Simulation summary

We ran rev-vdW-DF2 on r2SCAN+rVV10 geometries on the reaction Ge-Se + HCl → Ge-Cl + H-Se of one molecule with one Ge-Se bond in amorphous GeSe (at one 2.55 Å bond picked for a low transition state, with the attacked Ge bonded to 2 Se, and the leaving Se to 2 Ge at an angle of 107° to the bond) (remark: the same calculation in r2SCAN+rVV10 missed its lab check on reaction energies; a learned potential made the glass; the attacked bond doesn't fully break) and found that its E(product) − E(empty glass) − E(free molecule) is 0.10 eV.